First-principles data

We ran SOGGA on the (110) surface of Co3Zn (P4/mmm) (7.1 Å film) and found that its computed band gap E$_{g}$ is 0.0 eV.
We ran DFT-HSE06 on a thin film exposing the (010) face of V-Rh compound VRh$_{5}$ (about 11 Å thick, with Pd for the outermost Rh) and found that its computed band gap E$_{g}$ is 0.0 eV.
When an atomically thin sheet of UO$_{2}$F$_{2}$ (R$\bar{3}$m, No. 166) (1 layer) is calculated with LDA+SOC, the computed band gap E$_{g}$ is 1.9 eV.
We ran DFT-HSE06 on a thin film exposing the (100) face of Ca-Mg-Pd compound CaMgPd (about 14 Å thick, with Sn for the outermost Mg) and found that its computed band gap E$_{g}$ is 0.0 eV.
We ran HSEsol on Ba$_{2}$N$_{2}$F (C2/c, No. 15) and found that its computed band gap E$_{g}$ is 0.0 eV.
When a thin film exposing the (010) face of La-Y-Ir-Ga compound LaYIrGa (about 10 Å thick (on the ordered crystal's own axes), with Al for the outermost Ga) is calculated with DFT-HSE06, the computed band gap E$_{g}$ is 0.0 eV.
When CaZnSiGeN4 (I-4) is calculated with DFT-r2SCAN, the computed band gap E$_{g}$ is 2.8 eV.
We ran DFT-HSE06 on the (11-20) surface of Ga3Al2N2As3 (R3m) (3.7 Å film) and found that its computed band gap E$_{g}$ is 2.9 eV.
We ran DFT-PBEsol on MgCdTe2 (Fdd2) and found that its computed band gap E$_{g}$ is 1.5 eV.
We ran r²SCANh on Zn$_{2}$In$_{4}$Se$_{7}$S (Pm, No. 6) and found that its computed band gap E$_{g}$ is 0.6 eV.
When the (0001) surface of Pt3Pd (P63/mmc) (9.3 Å film) is calculated with DFT-PBEsol, the computed band gap E$_{g}$ is 0.0 eV.
When Hf$_{2}$Zr$_{2}$FeNiAs$_{2}$ (Pm, No. 6) is calculated with DFT-r2SCAN, the computed band gap E$_{g}$ is 0.0 eV.
We ran rVV10 on AuTlBr4 (C2/m) and found that its computed band gap E$_{g}$ is 0.6 eV.
When the (10$\bar{1}$0) In$_{3}$SbTe$_{2}$ surface (P$\bar{3}$m1, No. 164) (7.5 Å film) is calculated with DFT-HSE06, the computed band gap E$_{g}$ is 0.6 eV.
When CsTlO2 (C2/m) is calculated with rMS-RPBEl, the computed band gap E$_{g}$ is 1.0 eV.
We ran LAK on GaSI (Pmn2$_{1}$, No. 31) and found that its computed band gap E$_{g}$ is 1.7 eV.
When CsSnBiI$_{4}$Br$_{2}$ (Cc, No. 9) is calculated with r²SCAN50, the computed band gap E$_{g}$ is 5.2 eV.
When the (10$\bar{1}$0) Pb$_{6}$Se$_{5}$Te surface (P$\bar{3}$m1, No. 164) (11.3 Å film) is calculated with HSEsol, the computed band gap E$_{g}$ is 1.2 eV.
We ran DFT-PBEsol on a (100)-oriented surface of Co-Pt-Ni compound CoPt$_{4}$Ni$_{4}$ (I4/mmm, No. 139) (11.9 Å film) and found that its computed band gap E$_{g}$ is 0.0 eV.
When a (100)-oriented surface of Ru-Ni-Cu-Al compound RuNiCuAl$_{2}$ (I4mm, No. 107) (4.4 Å film) is calculated with DFT-HSE06, the computed band gap E$_{g}$ is 0.0 eV.
We ran DFT-HSE06 on Zr$_{3}$PAs (Cmcm, No. 63) and found that its computed band gap E$_{g}$ is 0.0 eV.
When the (110) surface of Be2SeTe (I-42d) (5.7 Å film) is calculated with HSE03, the computed band gap E$_{g}$ is 2.0 eV.
When a (101) film of VPd3Cu2 (about 13 Å thick ({301} on the underlying tetragonal axes)) is calculated with DFT-HSE06, the computed band gap E$_{g}$ is 0.0 eV.
We ran r²SCAN+SOC on the (11-20) surface of Sc2SbTe (R-3m) (4.1 Å film) and found that its computed band gap E$_{g}$ is 0.0 eV.